## w-boron nitride
r2SCAN meta-GGA results
remark: or more
smallest vertical gap to the next band up among states near the conduction band edge: 5.00 eV
vertical energy gap from the conduction band edge to the next band up: 5.00 eV